First-principles data

Task: estimate the r²SCAN result for Rb$_{2}$ZrP$_{2}$O$_{8}$ in P-3, trigonal.
Answer: splitting of the top two valence bands 0.00 eV

Task: estimate the r²SCAN result for CuInZrS$_{3}$ (copper indium zirconium sulfide) in P2$_{1}$/m, monoclinic.
Answer: splitting of the top two valence bands 0.07 eV

Task: estimate the r²SCAN result for Ag$_{7}$Hf$_{6}$F$_{31}$ (silver hafnium fluoride) in R-3, rhombohedral.
Answer: splitting of the top two valence bands 0.00 eV

Q: What does r²SCAN+rVV10 give for C$_{12}$H$_{13}$N$_{3}$ in P-1, triclinic?
A: The splitting of the top two valence bands is 0.18 eV.

Q: What does r²SCAN give for CeOS in P4/nmm, tetragonal?
A: The splitting of the top two valence bands is 0.00 eV.

Q: What does r²SCAN+rVV10 give for C$_{14}$H$_{14}$Cl$_{2}$N$_{4}$O$_{4}$ in P2$_{1}$/c, monoclinic?
A: The splitting of the top two valence bands is 0.00 eV.

Q: What does r²SCAN give for HfNb$_{3}$O$_{6}$ (hafnium niobium oxide) in R-3, rhombohedral?
A: The splitting of the top two valence bands is 0.35 eV.

Q: What does r²SCAN give for RbPtIrO$_{6}$ (rubidium platinum iridium oxide) in P312, trigonal?
A: The splitting of the top two valence bands is 0.19 eV.